Formula	Case	Method	Mean Bader charge of Ti [e]	Mean Bader charge of Zr [e]	Mean Bader charge of Hf [e]	Mean Bader charge of O [e]
tetragonal (P42/nmc) Hf$_{0.25}$Zr$_{0.75}$O$_2$ doped with 3.12 at.% Ti (cation basis)	stress-free, one quasi-random Zr24Hf7TiO64 cell	r²SCAN+rVV10	2.32	2.70	2.74	-1.35